First-principles data

According to harmonic transition-state theory on rev-vdW-DF2, the reaction CH3CH2OH* + Cl* → CH3CH2O* + HCl* on the Ru(0001) surface (remark: this method missed its lab check on barriers) has a log10 of the forward rate coefficient in s⁻¹ per surface site at 200 °C, for unit coverages of the reactants of -3.8, a log10 of the forward rate coefficient in s⁻¹ per surface site at 300 °C, for unit coverages of the reactants of -0.7, a log10 of the forward rate coefficient in s⁻¹ per surface site at 400 °C, for unit coverages of the reactants of 1.5 and a 300 °C reverse rate constant per site at unit coverages, log10(k/s⁻¹) of 8.4.
At the harmonic transition-state theory on RPBE//rev-vdW-DF2 level, N2* → 2 N* on O-precovered Mo(110) (10.7 O/nm²) (cell cross-section 1.12 nm^2) (remark: the layer has a lower arrangement that the search missed; the barrier may be far too high, as the path may not begin at the reactant's lowest pose; the layer rearranges into a higher form than its reference, and a lower one may exist) shows a log10 of the rate constant of the forward reaction in s⁻¹ at 200 °C of -7.5, a log10 of the rate constant of the forward reaction in s⁻¹ at 300 °C of -4.2, a log10 of the rate constant of the forward reaction in s⁻¹ at 400 °C of -1.9 and a log10 γ (reaction probability per gas-phase collision with the surface, no blocking by the layer, 300 °C) of -17.5.
According to harmonic transition-state theory on rev-vdW-DF2, the reaction iPr-dad* → CH3CH(CH3)NCHCH* + CH3CH(CH3)N* on Si-terminated NiSi2(111) (iPr-dad: 1,4-diisopropyl-1,4-diazabutadiene) (remark: this method missed its lab check on barriers) has a log10 of the rate constant of the forward reaction in s⁻¹ at 200 °C of -2.2, a log10 of the rate constant of the forward reaction in s⁻¹ at 300 °C of 0.4, a log10 of the rate constant of the forward reaction in s⁻¹ at 400 °C of 2.2, a 300 °C reverse rate constant per site at unit coverages, log10(k/s⁻¹) of 3.5 and a log10 of the reaction probability per incident gas molecule at 300 °C of 0.0.
At the harmonic transition-state theory on rev-vdW-DF2 level, the dissociation step *IrH(PF3) → *IrH + *PF3 on the (110) facet of IrAl terminated by both Al and Ir (remark: this method missed its lab check on barriers; only an estimate, as no saddle converged) shows a log10 of the rate constant of the forward reaction in s⁻¹ at 200 °C of 1.2, a log10 of the rate constant of the forward reaction in s⁻¹ at 300 °C of 3.2, a log10 of the rate constant of the forward reaction in s⁻¹ at 400 °C of 4.5 and a 300 °C reverse rate constant per site at unit coverages, log10(k/s⁻¹) of 6.1.
At the harmonic transition-state theory on rev-vdW-DF2 level, the reaction CH4* → CH3* + H* on Si-terminated NbSi2(10-12) (remark: this method missed its lab check on barriers; the surface itself rearranges) shows a log10 of the rate constant of the forward reaction in s⁻¹ at 200 °C of -0.4, a log10 of the rate constant of the forward reaction in s⁻¹ at 300 °C of 1.4, a log10 of the rate constant of the forward reaction in s⁻¹ at 400 °C of 2.7, a 300 °C reverse rate constant per site at unit coverages, log10(k/s⁻¹) of 0.3 and a log10 of the reaction probability per incident gas molecule at 300 °C of -10.1.
At the harmonic transition-state theory on rev-vdW-DF2 level, cleavage of hydrogen from surface-bound SiH3Br, with SiH2Br and H both staying adsorbed, on TaSi2(10-12) terminated by silicon (remark: this method missed its lab check on barriers; it probably has a faster way to split) shows a log10 of the rate constant of the forward reaction in s⁻¹ at 200 °C of 6.8, a log10 of the rate constant of the forward reaction in s⁻¹ at 300 °C of 7.6, a log10 of the rate constant of the forward reaction in s⁻¹ at 400 °C of 8.2, a 300 °C reverse rate constant per site at unit coverages, log10(k/s⁻¹) of -0.7 and a log10 of the reaction probability per incident gas molecule at 300 °C of -4.9.
According to harmonic transition-state theory on optB88-vdW//rev-vdW-DF2, the reaction cyclo[CCH(O)CH2CH2CCHCH2CH2]* + O* → cyclo[CCH(O)CH2CH2CCHCH2CH]* + OH* on Rh(211) (remark: the same calculation in rev-vdW-DF2 missed its lab check on barriers) has a log10 of the forward rate coefficient in s⁻¹ per surface site at 200 °C, for unit coverages of the reactants of -2.8, a log10 of the forward rate coefficient in s⁻¹ per surface site at 300 °C, for unit coverages of the reactants of 0.0, a log10 of the forward rate coefficient in s⁻¹ per surface site at 400 °C, for unit coverages of the reactants of 2.0 and a 300 °C reverse rate constant per site at unit coverages, log10(k/s⁻¹) of -5.8.
According to harmonic transition-state theory on RPBE//rev-vdW-DF2, the dissociation step *Ni(PF3)3 → *Ni(PF3)2 + *PF3 on the (110) facet of NiAl terminated by both Al and Ni (remark: an earlier saddle may be higher) has a log10 of the rate constant of the forward reaction in s⁻¹ at 200 °C of 10.1, a log10 of the rate constant of the forward reaction in s⁻¹ at 300 °C of 10.5, a log10 of the rate constant of the forward reaction in s⁻¹ at 400 °C of 10.8 and a 300 °C reverse rate constant per site at unit coverages, log10(k/s⁻¹) of 7.0.
According to harmonic transition-state theory on rev-vdW-DF2, the reaction SiF* + H* → HF* + Si* on Ir(111) (remark: this method missed its lab check on barriers) has a log10 of the forward rate coefficient in s⁻¹ per surface site at 200 °C, for unit coverages of the reactants of -10.7, a log10 of the forward rate coefficient in s⁻¹ per surface site at 300 °C, for unit coverages of the reactants of -6.5, a log10 of the forward rate coefficient in s⁻¹ per surface site at 400 °C, for unit coverages of the reactants of -3.6 and a 300 °C reverse rate constant per site at unit coverages, log10(k/s⁻¹) of 9.8.
At the harmonic transition-state theory on optB88-vdW//rev-vdW-DF2 level, cleavage of hydrogen from surface-bound SiHF, with SiF and H both staying adsorbed, on Mo3Si(110) terminated by silicon (remark: the same calculation in rev-vdW-DF2 missed its lab check on barriers) shows a log10 of the rate constant of the forward reaction in s⁻¹ at 200 °C of 9.8, a log10 of the rate constant of the forward reaction in s⁻¹ at 300 °C of 10.4 and a log10 of the rate constant of the forward reaction in s⁻¹ at 400 °C of 10.9.
At the harmonic transition-state theory on RPBE//rev-vdW-DF2 level, the decomposition of chemisorbed or physisorbed AlHI2 to surface-bound AlHI and I on Al/Sc-terminated Al3Sc(111) shows a log10 of the rate constant of the forward reaction in s⁻¹ at 200 °C of 11.3, a log10 of the rate constant of the forward reaction in s⁻¹ at 300 °C of 11.5, a log10 of the rate constant of the forward reaction in s⁻¹ at 400 °C of 11.6, a 300 °C reverse rate constant per site at unit coverages, log10(k/s⁻¹) of 9.1 and a log10 of the reaction probability per incident gas molecule at 300 °C of 0.0.
According to harmonic transition-state theory on r2SCAN+rVV10//rev-vdW-DF2, the reaction Ta(N(CH3)2)3(NH)* → Ta(N(CH3)2)3N* + H* on N-terminated ε-TaN(10-11) (remark: the same calculation in rev-vdW-DF2 missed its lab check on barriers) has a log10 of the rate constant of the forward reaction in s⁻¹ at 200 °C of 0.0, a log10 of the rate constant of the forward reaction in s⁻¹ at 300 °C of 2.3, a log10 of the rate constant of the forward reaction in s⁻¹ at 400 °C of 3.9 and a 300 °C reverse rate constant per site at unit coverages, log10(k/s⁻¹) of -6.2.
According to harmonic transition-state theory on optB88-vdW//rev-vdW-DF2, the reaction SiCl2I* → SiCl2* + I* on Si-terminated C54-TiSi2(111) (remark: the same calculation in rev-vdW-DF2 missed its lab check on barriers) has a log10 of the rate constant of the forward reaction in s⁻¹ at 200 °C of 11.6, a log10 of the rate constant of the forward reaction in s⁻¹ at 300 °C of 11.7, a log10 of the rate constant of the forward reaction in s⁻¹ at 400 °C of 11.8 and a 300 °C reverse rate constant per site at unit coverages, log10(k/s⁻¹) of 10.2.
According to harmonic transition-state theory on r2SCAN+rVV10//rev-vdW-DF2, the elementary step CH3CCC(CH3)O* → CH3C(O)CCCH2* + H* on the Ru/Si-terminated (110) surface of RuSi in the CsCl structure type (remark: the same calculation in rev-vdW-DF2 missed its lab check on barriers) has a log10 of the rate constant of the forward reaction in s⁻¹ at 200 °C of 7.2, a log10 of the rate constant of the forward reaction in s⁻¹ at 300 °C of 8.2, a log10 of the rate constant of the forward reaction in s⁻¹ at 400 °C of 8.9, a 300 °C reverse rate constant per site at unit coverages, log10(k/s⁻¹) of 9.4 and a log10 of the reaction probability per incident gas molecule at 300 °C of 0.0.
According to harmonic transition-state theory on optB88-vdW//rev-vdW-DF2, the surface reaction Co(CH2CHCH2)(CO)(ads) → Co(CO)(ads) + CH2CHCH2(ads) on Co/Si-terminated CoSi(100) with preadsorbed Si at a coverage of 12.8 nm⁻² (cell cross-section 1.17 nm^2) (remark: the same calculation in rev-vdW-DF2 missed its lab check on clean surfaces' barriers; the surface itself rearranges; the layer rearranges into a higher form than its reference, and a lower one may exist) has a log10 of the rate constant of the forward reaction in s⁻¹ at 200 °C of 2.8, a log10 of the rate constant of the forward reaction in s⁻¹ at 300 °C of 4.7, a log10 of the rate constant of the forward reaction in s⁻¹ at 400 °C of 6.0 and a 300 °C reverse rate constant per site at unit coverages, log10(k/s⁻¹) of -1.7.
At the harmonic transition-state theory on RPBE//rev-vdW-DF2 level, the reaction Al(CH3)2Br* → Al(CH3)Br* + CH3* on Al-terminated γ-TiAl(110) (remark: the saddle has no imaginary mode on a rigid slab) shows a log10 of the rate constant of the forward reaction in s⁻¹ at 200 °C of 12.4, a log10 of the rate constant of the forward reaction in s⁻¹ at 300 °C of 12.4, a log10 of the rate constant of the forward reaction in s⁻¹ at 400 °C of 12.4, a 300 °C reverse rate constant per site at unit coverages, log10(k/s⁻¹) of 9.9 and a log10 of the reaction probability per incident gas molecule at 300 °C of -1.4.